- one Pb atom on free-standing pristine monolayer 1H-NbS2, where it lands, in a periodic sheet of 48 atoms: rev-vdW-DF2 adatom-side work function 5.23 eV
- an adlayer of atomic N on Co/Si-terminated CoSi2(110), 1.21 nm² cell: rev-vdW-DF2 (remark: the surface itself rearranges) Φ at 4.9 adsorbates per nm² 5.10 eV, mean Bader partial charge summed over each adsorbate, at 4.9 adsorbates per square nanometer -2.00 e, Φ at 15.7 adsorbates per nm² 5.64 eV, mean Bader partial charge summed over each adsorbate, at 15.7 adsorbates per square nanometer -1.99 e
- epitaxial Al strained to the in-plane lattice of Ta(110), 1-ML overlayer: r2SCAN+rVV10 work function Φ 4.37 eV, minimum first-layer–substrate Ta distance 2.79 Å, Bader charge per atom in the first layer -0.03 e, unsigned Hirshfeld spin moment per atom in the outermost layer 0.00 μB
- Cu(111) + 4.6 Cl/nm² (adsorbed on the bare surface), 0.66 nm^2 surface supercell: rev-vdW-DF2//r2SCAN+rVV10 (remark: r2SCAN+rVV10 missed its lab check on level shifts) work function Φ 5.33 eV, work-function difference, modified minus unmodified surface 0.27 eV
- an adlayer of NH3 on Hf/N-terminated HfN(100), 1.03 nm² cell: rev-vdW-DF2 (remark: the program warned about an electronic state) Φ at 3.9 adsorbates per nm² 2.49 eV, mean Bader partial charge summed over each adsorbate, at 3.9 adsorbates per square nanometer -0.11 e, Φ at 4.9 adsorbates per nm² 2.58 eV, mean Bader partial charge summed over each adsorbate, at 4.9 adsorbates per square nanometer -0.17 e, Φ at 5.8 adsorbates per nm² 2.58 eV, mean Bader partial charge summed over each adsorbate, at 5.8 adsorbates per square nanometer -0.16 e
- surface-bound OH on the (211) facet of iridium, cell cross-section 1.09 nm^2: rev-vdW-DF2 (remark: at best metastable in rev-vdW-DF2) Φ at 11.0 adsorbates per nm² 5.30 eV, mean Bader partial charge summed over each adsorbate, at 11.0 adsorbates per square nanometer -0.41 e
- epitaxial Pd strained to the in-plane lattice of Mo(100), 2 monolayers: r2SCAN+rVV10 (remark: the slab's magnetism may be an artefact) work function Φ 4.59 eV, minimum first-layer–substrate Mo distance 2.63 Å, Bader charge per atom in the first layer -0.42 e, unsigned Hirshfeld spin moment per atom in the outermost layer 0.01 μB, d-band center (ε_d) of the topmost layer relative to E_F -1.73 eV
- bare Mo(110) slab, inhibitor layer of octylphosphonic acid (bound by OctPO3H2 → PC8H18O3* + ½ H2), 1.54 nm² surface unit cell, packing density 0.7 molecules/nm²: r2SCAN+rVV10 work function Φ 3.86 eV
- epitaxial Nb strained to the in-plane lattice of Ag(100), 1-ML overlayer: r2SCAN+rVV10 work function Φ 4.71 eV, minimum first-layer–substrate Ag distance 2.93 Å, Bader charge per atom in the first layer 0.34 e, unsigned Hirshfeld spin moment per atom in the outermost layer 0.33 μB, d-band center (ε_d) of the topmost layer relative to E_F 0.62 eV
- an adlayer of NH on Si-terminated TaSi2(10-12), 1.53 nm² cell: rev-vdW-DF2 (remark: the surface itself rearranges) Φ at 9.8 adsorbates per nm² 3.22 eV, mean Bader partial charge summed over each adsorbate, at 9.8 adsorbates per square nanometer -1.42 e, Φ at 11.8 adsorbates per nm² 3.46 eV, mean Bader partial charge summed over each adsorbate, at 11.8 adsorbates per square nanometer -1.41 e, Φ at 13.8 adsorbates per nm² 3.51 eV, mean Bader partial charge summed over each adsorbate, at 13.8 adsorbates per square nanometer -1.42 e
- ZrN (Fm-3m), free-standing 0.23 nm thick (100) film, 1 atomic layer: RPBE on rescaled r2SCAN geometries (remark: this method missed its lab check on elements' work functions) work function 3.58 eV
- Pd2Si (P-62m, No. 189), free-standing 0.45 nm diameter [0001] nanowire, 4 atoms per unit cell, composition Pd2Si2: PBEsol on rescaled r2SCAN geometries (remark: this method missed its lab check on elements' work functions; partly reconstructed from the ideal cut; counted from a Fermi level inside its gap) work function 4.09 eV